Simulation summary

[PBE] CsPbIClBr (Pmmm), +3% shear strain between [010] and [100]: electron effective mass = 0.19 electron masses
[r2SCAN] scandium aluminate (Pm-3m): electron effective mass = 0.64 electron masses
[r2SCAN] SnSiO4 (Pmma), at 6 GPa: electron effective mass = 0.58 electron masses
[PBE] strontium titanate (P63/mmc), +2.4% biaxial strain in the (0001) plane: electron effective mass = 0.67 electron masses; vs measured: SrTiO3 (phase not stated): electron mass = 4.9 m_e (5.3e+20 carriers per cm³, 4.2 K, density-of-states, all ellipsoids, n-type hydrogen-reduced, magnetic susceptibility)